Computed values

α-cristobalite SiO2(101) terminated by 4.9 non-geminal single silanol groups per nm², reaction O-H* + CrO2Cl2 → O-CrO2Cl* + HCl (first ligand exchange), 1.63 nm² simulation cell by transition-state theory on HSE06-D3(BJ)//r²SCAN+rVV10 (remark: r2SCAN+rVV10 missed its lab check on barriers) → common logarithm of the rate constant in s⁻¹ for the adsorbed reactant to cross the barrier at 300 °C 5.8, common logarithm of the rate constant in s⁻¹ for the adsorbed reactant to cross the barrier at 400 °C 6.6